Calculated properties

Ni5PdC2 (C2) was studied in r2SCAN+rVV10 (remark: doubtful: it includes the strain energy of another functional's geometry), where its alloy formation enthalpy from the R-3c parent compounds Ni3C and Pd3C equals 33.66 meV/atom.